O interstitial near the amorphous Al2O3/amorphous InGaZn4O7 interface, 0.1 Å into the amorphous Al2O3 from interface 1, bonded to 2 O at charge +2, bonded to 2 Al + 3 Zn at charge -2; TASK (remark: one site in one model; a metastable level in HSE06; the glass itself may hold the carrier; includes a wider rearrangement of the stack; the defect moves or rebonds away from this site; not converged with the cell's size; the same calculation in HSE06 missed its lab check); E(-1/-2) − E_V, with E_V of amorphous InGaZn4O7 0.53 eV